{"compound": "InGaZnO4 quenched into the amorphous state at 270 K ps⁻¹", "system": "In atom (bonded to 6 O; to 5 O without the defect; 2.48 Å from the defect) at interstitial H (charge -1; as a hydroxyl; nearest metals Zn at 2.3 Å, In at 2.5 Å, In at 2.6 Å, In at 2.7 Å and In at 2.9 Å)", "method": "HSE06 on r²SCAN geometries", "remark": "such values missed their lab check, which had only other elements; a learned potential made the glass; metals trap two of the electrons, and in HSE06 such forms are almost never as stable as charge +1", "QCC C_Q for In-115 [MHz]": 160}